Computed values

Within r2SCAN, orthorhombic LaLu2AlO6(010) (space group Pmn21) (11.1 Å thick layer) is found to have a computed band gap of 3.41 eV.

Au substituting for Cu (site 5 of 5) in NiCu8Al3 (space group C2) (1 in 32) was studied in PET-OMAD-S (machine-learned potential), where its substitution energy equals -0.15 eV.

Within r2SCAN, the W_Pt defect (site 1 of 2) in D0c Pt3Al (x_W = 4.17%) is found to have a lattice constant a of 5.523 Å, a lattice constant c of 7.773 Å, a mean distance from the doped site to its 12 nearest neighbours of 2.760 Å and a change in volume per atom of 0.429 %.

The neutral V_S defect in rhombohedral Y8GeAs4S3 (space group R-3m) (calculated in a cell of 32 atoms) was studied in r²SCAN+SOC, where its density of states within about 0.4 eV of the Fermi level equals 0.263 states/eV per atom.

orthorhombic Ba2PtAuAl4(010) (space group Amm2) (8.5 Å thick layer) was studied in HSE06, where its computed band gap equals 0.00 eV.

Within PBEsol+DMFT, Co3Al4 (space group R-3m) is found to have a largest lasting moment of a d shell in the paramagnet of 0.163 μB, a largest instantaneous moment of a d shell of 1.338 μB and a mass enhancement of the quasiparticles of 1.344.

orthorhombic ZnSi2O5 (space group Cmcm) was studied in LDA (remark: doubtful), where its hole mass (harmonic mean over directions) equals 3.239 m_e.

Within HSE06, the neutral V_Ir defect (site 2 of 2) in hexagonal NbWIr6 (space group P-6m2) (calculated in a cell of 24 atoms) is found to have a density of states within about 0.4 eV of the Fermi level of 0.330 states/eV per atom.

orthorhombic Hf3Pd2NiGaAl2(010) (space group Amm2) (12.2 Å thick layer) was studied in PET-OMat-S (machine-learned potential), where its surface energy equals 1.80 J/m2.

The Na_Ta defect in D022 TaAl3 (1 in every 9 substituted) was studied in HSEsol+SOC, where its density of states within about 0.4 eV of the Fermi level equals 0.153 states/eV per atom.

hexagonal ZrRh3Ge2 (space group P63/mmc) was studied in MACE-MPA-0 (machine-learned potential), where its volume equals 15.4 Å³/atom.

Within r²SCAN+D3(BJ), hexagonal TiPdIn(10-10) (space group P63/mmc) (4.0 Å thick layer) is found to have a work function of 4.49 eV.

The Zn_Ga defect (site 1 of 4) in monoclinic Ga4N2PAs (space group Pm) (1 in every 16 substituted) was studied in r2SCAN, where its density of states within about 0.4 eV of the Fermi level equals 0.118 states/eV per atom.

tetragonal VO (space group P4/nmm) was studied in vdW-DF2, where its density of states within about 0.4 eV of the Fermi level equals 0.929 states/eV per atom.

monoclinic La2Cs2SeSTe2 (space group Pm) was studied in PBEsol, where its computed band gap equals 1.55 eV.

monoclinic RbKOsO2F4 (space group Cm) was studied in PBEsol, where its energy of mixing from K2OsO2F4 and Rb2OsO2F4 in the C2/m structure equals 3.298 meV/atom.

Within r2SCAN, tetragonal RbMgBi(100) (space group P4/nmm) (9.9 Å thick layer) is found to have an ionization energy of 3.31 eV.

Within vdW-DF2, As substituting for S (next to 4 Bi) in SrBi2S4 (space group Cmcm) (4.17% As) is found to have a net spin moment of the cell of 1 μB and a largest spin moment on one atom of 0.596 μB.

ZrTa2 (space group P63/mmc) was studied in HISS, where its computed band gap equals 0.00 eV.

Within HSE12, the neutral Al_Y defect (next to 5 Al, 6 Y and 4 Zn) in orthorhombic Y3Zn2Al3 (space group Cmcm) (calculated in a cell of 48 atoms) is found to have a density of states within about 0.4 eV of the Fermi level of 0.430 states/eV per atom.

Within r2SCAN, a (010)-oriented film of Ca2PtP (ca. 9 Å thick, in the ordered crystal's own setting, outermost Ca sites occupied by Sr) is found to have a density of states within about 0.2 eV of the Fermi level of 0.406 states/eV per atom.

tetragonal Ca2Mg3La (space group P4/mmm) was studied in HSE12s, where its computed band gap equals 0.00 eV.

The Co_Rh defect in monoclinic Sr2Rh2Ga3 (space group C2/m) (1 in every 8 substituted) was studied in PBEsol (remark: doubtful: the cells may differ in a second way, such as a distortion that only some of them made, so their differences needn't come from the stated change), where its density of states within about 0.4 eV of the Fermi level equals 0.466 states/eV per atom.

A neutral La vacancy in Mg6LaIn2 (space group P4/mmm) (36-atom cell, from the pure elements) was studied in PBEsol, where its formation energy equals 3.25 eV.